DFT results

- Cu2Ga4AsPSe4 [C222]: PBEsol formation energy from the elements -0.4 eV atom⁻¹
- Pt6MnLi5 [Immm, No. 71], fixed Mg5MnPt6 cell: r2SCAN+rVV10 magnetization M 0.4 μ_B/atom
- Os3O6Br5Cl [Fmm2, No. 42], +2% strain applied along the [100] axis: LDA density of states within about 0.4 eV of the Fermi energy 0.687 states/eV per atom
- Re5Sc [C2/m, No. 12]: MACE-MPA-0 (machine-learned potential) (remark: without LO-TO splitting) highest Γ-point phonon frequency 292 1/cm
- Pd2NiSn4 [R-3m], +4.5% uniaxial strain along [1-100]: HISS theoretical E_gap 0.0 eV
- Al5Cu3NiIr [P4mm, No. 99]: r2SCAN+rVV10 formation energy from the elements -0.5 eV atom⁻¹
- BeCu2SiTeSe3 [P1]: BEEF-vdW electron effective mass 0.28 m₀
- C4H10N2Se4 [P2_1/c, No. 14]: r2SCAN+D3(BJ) density of states within about 0.4 eV of the Fermi energy 0.116 states/eV per atom
- theta-Al2Cu [I4/mcm], -2.25% uniaxial strain along [100]: HSE06 theoretical E_gap 0.0 eV; vs experimental value: unstrained Al2Cu (Al2Cu type, I4/mcm): band gap = 0 eV (a metal, no gap)
- Cu4Ti [I4/m, No. 87]: r2SCAN theoretical E_gap 0.0 eV
- Ru3CoW [Cm, No. 8], +1% strain applied along the [001] axis: PET-OMAD-S (machine-learned potential) atomic volume 13 Å³ per atom
- zinc blende AlAs: B3LYP theoretical E_gap 2.9 eV; vs experimental value: band gap = 2.16 eV (298 K)
- Ag2W2NbTi3 [Pmm2, No. 25], at p = 3 GPa: r2SCAN atomic volume 16 Å³ per atom
- Mg3Lu4Al [P4/mmm]: PBEsol density of states within about 0.2 eV of the Fermi energy 0.829 states/eV per atom
- PbSi7C3Ge5 [R3m, No. 160], at p = 12 GPa: OFR2 density of states within about 0.4 eV of the Fermi energy 0.119 states/eV per atom
- Ca2ZnO3 [P-3m1]: vdW-DF-C09 elastic constant C33 231.1 GPa, elastic constant C44 61.29 GPa, Poisson's ratio (Hill) 0.328, longitudinal wave velocity of the polycrystalline aggregate 6.679 km s⁻¹, transverse elastic wave velocity in the polycrystal 3.380 km s⁻¹, Debye characteristic temperature from elastic data 490.6 K